Computed values

DFT (r2SCAN) predicts that SnGeSe₃ (Cmc2₁, orthorhombic) has an ε_inf of 8.33.